First-principles data

Formula; Symmetry; Case; Method; Remark; Result; observed
tetragonal Ag₂SiP₂; #122; -; DFT-r2SCAN; -; "density 5.41 g/cm³; energy above competing phases 213 meV/atom; cohesive energy 3.34 eV/atom"; -
hexagonal LaVGe₃; #194; -; r2SCAN+rVV10; -; formation energy -0.67 eV/atom; -
LuNi₂ Laves phase; -; -; DFT-r2SCAN; -; bulk modulus 144 GPa; -
orthorhombic PrMg₅Hg₂; #71; -; DFT-r2SCAN; -; "density 5.76 g/cm³; energy above competing phases 7 meV/atom; states at Fermi level 0.36 per eV per atom"; -
tetragonal YPd₄As₂; #136; -; DFT-r2SCAN; -; "resistivity at 300 K of a square wire 8 nm wide in r2SCAN, with any correction for spin-orbit coupling 38.6 μΩ cm; Drude lifetime of the electrons at 300 K in r2SCAN, with any correction for spin-orbit coupling 6.9 fs; phonon-limited resistivity at 77 K by Ziman's formula in r2SCAN, with any correction for spin-orbit coupling 10.18 μΩ cm; plasma energy in r2SCAN, with any correction for spin-orbit coupling 3.73 eV; rise of the phonon-limited resistivity with temperature at 300 K in r2SCAN, with any correction for spin-orbit coupling 0.347 % per K; ratio of the highest to the lowest resistivity by direction in r2SCAN, with any correction for spin-orbit coupling 2.39"; -
chalcopyrite CuAlSe₂; -; temperature: 300, mass of: Cu, mass: 27.0; Boltzmann equation in r2SCAN+rVV10, with Cu's mass set to 27; -; "mean lattice thermal conductivity at 300 K by the Boltzmann equation in r2SCAN, with one element's mass changed 15.61 W/(m K); lattice thermal conductivity in its best direction at 300 K by the Boltzmann equation in r2SCAN, with one element's mass changed 15.92 W/(m K); lattice thermal conductivity in its worst direction at 300 K by the Boltzmann equation in r2SCAN, with one element's mass changed 15.46 W/(m K); ratio of the best direction's lattice thermal conductivity to the worst's at 300 K by the Boltzmann equation in r2SCAN, with one element's mass changed 1.03; mean lattice thermal conductivity with one isotope of each element at 300 K by the Boltzmann equation in r2SCAN, with one element's mass changed 16.01 W/(m K); mean width of the phonons, as a share of their frequency, at 300 K by the Boltzmann equation in r2SCAN, with one element's mass changed 1.42 %"; -
LuWO4; P2/c; -; r2SCAN+U; without scattering by spins; "lattice thermal conductivity along a at 300 K by the Boltzmann equation in r2SCAN+U 7.49 W/(m K); lattice thermal conductivity along b at 300 K by the Boltzmann equation in r2SCAN+U 4.54 W/(m K); lattice thermal conductivity along c at 300 K by the Boltzmann equation in r2SCAN+U 7.74 W/(m K); lattice thermal conductivity in its best direction at 300 K by the Boltzmann equation in r2SCAN+U 8.18 W/(m K); mean lattice thermal conductivity with one isotope of each element at 300 K by the Boltzmann equation in r2SCAN+U 6.64 W/(m K)"; -
rhombohedral CrF₃; #167; -; DFT-r2SCAN; -; formation energy -3.10 eV/atom; formation enthalpy -265.2 kcal/mol (298 K)
tetragonal AgCuIn₂Se₄; #82; -; Boltzmann equation in r2SCAN+rVV10; -; "share of the lattice thermal conductivity that is tunnelling between modes at 300 K by the Boltzmann equation in r2SCAN 6.07 %; ratio of the lattice thermal conductivity in r2SCAN with dispersion forces at 300 K in the best direction to that in the worst 1.15; lattice thermal conductivity in r2SCAN with dispersion forces at 300 K in the worst direction 1.65 W/(m K); mean width of the phonons, as a share of their frequency, in r2SCAN with dispersion forces at 300 K 4.2 %; mean lattice thermal conductivity at 300 K by the Boltzmann equation in r2SCAN 1.81 W/(m K)"; -
D0a TiCu₃; -; -; DFT-r2SCAN; -; formation energy -0.10 eV/atom; -
LiSc3O4; Pm-3m; -; phonons alone in r2SCAN, at 300 K; -; "mean free path of electrons at 300 K in r2SCAN, with any correction for spin-orbit coupling 8.6 nm; phonon-limited resistivity at 300 K in r2SCAN, with any correction for spin-orbit coupling 14.93 μΩ cm"; -
monoclinic YS₂; #12; -; DFT-HSE06; -; "computed least direct gap 3.15 eV; computed band gap with spin-orbit coupling 2.86 eV; density 3.71 g/cm³; energy above competing phases 9 meV/atom"; YS2 (phase not stated): density 4.25 g/cm³